DFT results

SrCaGe (space group P-62m), (10-10) face, 13.9-Å-thick slab; r2SCAN+D3(BJ); surface energy: 0.84 J/m2
SrAuAs (space group I4$_1$md); HLE17; calculated band gap: 0.00 eV